Simulation summary

Cu2CdSi0.875Ge0.125S4 (Pmn21), random alloy by HSE06 -> calculated band gap 2.23 eV